{"formula": "amorphous SiO2 presenting 1.4 free OH per nm²", "case": "ligand transfer O* + NbF5 → O-NbF4* + F*, which hands F to a top Si atom (originally bonded to 4 O), 1.45 nm² cell", "xc": "HSE06-D3(BJ)//r²SCAN+rVV10", "remark": "not checked against measurements; one patch of a glass that a learned potential made; the site is in a strained three-membered ring; the surface is metastable, as it has a lower form", "adsorption energy before reaction (negative if bound) [eV]": -1.03, "reaction energy with the separated reactants as the zero of energy [eV]": -1.51, "reaction energy from the separated reactants to the product, at the best site found [eV]": -2.36}
{"formula": "stepped silicon (001)-(2×1) surface, rebonded SB edge structure, all other surface sites capped by H", "case": "reaction PCl3(g) → PCl2* + Cl* (dissociative adsorption) at two neighbouring rebonded atoms at a step's foot (bare Si and bare Si), 4.73 nm² cell", "xc": "ωB97M-V//r²SCAN+rVV10", "remark": "not checked against measurements", "adsorption energy before reaction (negative if bound) [eV]": -1.68, "reaction energy with the separated reactants as the zero of energy, to the product [eV]": -3.84}
{"formula": "clean Ge(001)-2×1 whose outermost atomic layer is Si", "case": "reaction AsH3(g) → AsH2* + H* (dissociative adsorption) at the two atoms of one dimer (bare Si and bare Si), 2.56 nm² cell", "xc": "r²SCAN+rVV10", "remark": "not checked against measurements", "adsorption energy before reaction (negative if bound) [eV]": -0.98, "reaction energy with the separated reactants as the zero of energy, to the product [eV]": -2.55}